[TM] In2Rh3Mg (No. 123), (110) facet, 4.5 Å film (remark: doubtful: it includes the strain energy of another functional's geometry): surface energy = 1.82 J/m2
[BEEF-vdW] VTiO4 (No. 51), (100) facet, 7.6 Å film (remark: doubtful: it includes the strain energy of another functional's geometry): surface energy = 0.52 J/m2
[HSE] CoCrTi2 (No. 123), (110) facet, 4.2 Å film (remark: doubtful: it includes the strain energy of another functional's geometry): surface energy = 2.38 J/m2
[MACE-MPA-0 (machine-learned potential)] Mg2CdO3 (Cc), (010) surface, 10.1 Å film: surface energy = 1.04 J/m2
[r²SCAN] Zn6Ti (No. 166), (0001) facet, 20.7 Å film: surface energy = 1.18 J/m2
[r²SCAN] Ga3Co4Ta (No. 139), (100) facet, 8.2 Å film: surface energy = 1.95 J/m2
[MS-PBEl] VZr2N2 (No. 12), (100) facet, 9.0 Å film (remark: doubtful: it includes the strain energy of another functional's geometry): surface energy = 2.47 J/m2
[GGA-PBEsol] Ta2CoSi2 (C2/m), (100) surface, 16.8 Å film: surface energy = 2.81 J/m2
[PET-OMAD-S (machine-learned potential)] SnPtSc2 (No. 123), (110) facet, 6.9 Å film: surface energy = 0.95 J/m2
[r²SCAN] Pt6FeV2 (No. 189), (10-10) facet, 12.7 Å film (remark: not the ground state): surface energy = 2.14 J/m2
[HSE] Pd3Mg2Sb (No. 164), (11-20) facet, 9.1 Å film (remark: doubtful: it includes the strain energy of another functional's geometry): surface energy = 0.87 J/m2
[BEEF-vdW] Bi2In2CuAg (No. 22), (110) facet, 7.2 Å film (remark: doubtful: it includes the strain energy of another functional's geometry): surface energy = 0.38 J/m2